DFT results

With rev-vdW-DF2, we obtain for the reaction CH2C* → CH2* + C* on Ru(10-15) (remark: not checked against measurements) a reaction energy at infinite separation of the adsorbed species of 0.24 eV.
Calculations on the reaction P2* → 2 P* on Mo(321) with RPBE//rev-vdW-DF2 (remark: not checked against measurements) yield a reaction energy at infinite separation of the adsorbed species of -1.42 eV.
Calculations on the reaction Mo(cht)(CO)3 → Mo(cht)(CO)2* + CO (Mo(cht)(CO)3 = tricarbonyl(cycloheptatriene)molybdenum) at a full inhibitor layer of (dimethylamino)trimethylsilane (bound by SiMe3(NMe2) + H* → SiC3H9* + C2H7N; 2.8 per nm²), less one molecule per cell, on amorphous SiO2 with 4.1 OH per 100 Å² of surface (slab cell with a surface area of 1.45 nm²) with ωB97M-V//r²SCAN+rVV10 (remark: not checked against measurements; one patch of a glass that a learned potential made; the slab has a lower form) yield a reaction energy from the separated reactants to the adsorbed products of 0.39 eV and an energy of the separated products relative to the separated reactants of 0.52 eV.